Simulation summary

Compound & System & Theory & Remark & Fermi level at the -1/-2 charge-state crossover, relative to the monolayer WSe$_2$ VBM [eV] \\
\hline
Se vacancy with added H near the interface of amorphous Al$_2$O$_3$ on monolayer WSe$_2$ & 1.6 Å from interface 1 in monolayer WSe$_2$ & TASK & one site in one model; one charge is only metastable; includes a wider rearrangement of the stack; the same calculation in HSE06 missed its lab check & 2.17 \\